First-principles data

NaMoO3 (Im-3) was studied in r2SCAN meta-GGA, where its density equals 4.89 g/cm^3, its ΔE vs. competing phases equals 4 meV/atom, its cohesive energy per atom equals 5.24 eV/atom and its DOS(E_F) equals 0.23 per eV per atom.